DFT results

formula & space group & system & theory & DOS within ~0.2 eV of E_F [states/eV per atom] \\
\hline
BCuTi (001) surface & Cmcm & 7.5-Å-thick slab & BLYP & 0.559 \\
Br2Ca3Cu2O4 & I4/mmm & isolated sheet, 2 ML & r²SCAN+D3(BJ) & 0.140 \\
Ir3Ru (11-20) surface & R-3m & 6.7-Å-thick slab & TM & 1.449 \\
Sc3Cu & Immm & (010) surface, 4.8 Å film & HISS & 1.269 \\